{"compound": "orthorhombic (Pca2_1) Hf0.5Zr0.5O2(111) ferroelectric capacitor with Ru(0001) electrodes at zero bias", "system": "6 cation planes thick, ordered alloy, hcp Ru strained to fit the film, abrupt single-domain model, polarization counted from cubic fluorite, with Y in place of all the outermost cations and 1/2 O removed for each outermost cation at its top interface, polarized toward the top interface", "method": "LDA on r²SCAN+rVV10 geometries", "remark": "not checked against measurements", "top-interface n-type SBH change from its stoichiometric value [eV]": 0.02}
{"compound": "orthorhombic (Pca2_1) Hf0.5Zr0.5O2(001) ferroelectric capacitor with Mo(110) electrodes at zero bias", "system": "8 cation planes thick, ordered alloy, bcc Mo strained to fit the film, abrupt single-domain model, polarization counted from cubic fluorite, with Ta in place of all the outermost cations and 1/2 O added for each outermost cation at its top interface, polarized toward the top interface", "method": "LDA on r²SCAN+rVV10 geometries", "remark": "not checked against measurements", "top-interface n-type SBH change from its stoichiometric value [eV]": -0.12}
{"compound": "short-circuited SrRuO3/BaTiO3/SrRuO3 (001) capacitor with a tetragonal P4mm film and SrO-terminated electrodes", "system": "17 cation planes thick, ending in TiO2, cubic perovskite SrRuO3 strained to fit the film, abrupt single-domain model, with Hf in place of all the outermost cations at its top interface, polarized away from the top interface", "method": "RPBE on r²SCAN+rVV10 geometries", "remark": "not checked against measurements; a band edge may be pinned at the Fermi level", "top-interface n-type SBH change from its stoichiometric value [eV]": -0.08}
{"compound": "Pt(111)/wz-Al0.67Sc0.33N(0001)/Pt(111) heterostructure under short-circuit conditions", "system": "8 cation planes thick, ordered alloy with zigzag chains of the rarer cation, fcc Pt strained to fit the film, single domain, with 1 N added for each outermost cation at its top interface, polarized toward the top interface", "method": "PBEsol on r²SCAN+rVV10 geometries", "remark": "not checked against measurements", "top-interface n-type SBH change from its stoichiometric value [eV]": -0.44}
{"compound": "short-circuited TiN(111)/Pca2_1-Hf0.5Zr0.5O2(001)/TiN(111) heterostructure with each electrode terminated by its Ti plane", "system": "8 cation planes thick, ordered alloy, rock-salt TiN strained to fit the film, abrupt single-domain model, polarization counted from cubic fluorite, with 1/2 O removed for each outermost cation at its top interface, polarized toward the top interface", "method": "r²SCAN+rVV10", "remark": "not checked against measurements; the film became distorted at an interface; the reference film became distorted at an interface", "top-interface n-type SBH change from its stoichiometric value [eV]": 0.12}
{"compound": "orthorhombic (Pca2_1) Hf0.5Zr0.5O2(001) ferroelectric capacitor with W(110) electrodes at zero bias", "system": "t = 8 cation layers, cation-ordered, W (bcc) strained to lattice-match the film, abrupt monodomain model, P = 0 for cubic fluorite, upper interface with Al on every outermost cation site and 1/2 V_O per site, P up (toward the upper interface)", "method": "RPBE on r²SCAN+rVV10 geometries", "remark": "not checked against measurements", "top-interface n-type SBH change from its stoichiometric value [eV]": -0.36}
{"compound": "Al(111)/wz-Al0.67Sc0.33N(0001)/Al(111) heterostructure under short-circuit conditions", "system": "8 cation planes thick, ordered alloy with zigzag chains of the rarer cation, fcc Al strained to fit the film, abrupt single-domain model, with 1 N removed and 1 O added for each outermost cation at its top interface, polarized toward the top interface", "method": "PBEsol on r²SCAN+rVV10 geometries", "remark": "not checked against measurements; an electrode reconstructed; carriers spilled into the film in r2SCAN+rVV10, so barriers and fields reflect a pinned band edge, not the interface; an electrode reconstructed in the reference capacitor", "top-interface n-type SBH change from its stoichiometric value [eV]": -1.34}
{"compound": "a shorted capacitor of tetragonal (P4mm) PbTiO3 (001) between Pt(001) electrodes", "system": "17 cation planes thick, ending in TiO2, fcc Pt strained to fit the film, abrupt single-domain model, with Nb in place of all the outermost cations at its top interface, polarized away from the top interface", "method": "RPBE on r²SCAN+rVV10 geometries", "remark": "not checked against measurements", "top-interface n-type SBH change from its stoichiometric value [eV]": -0.37}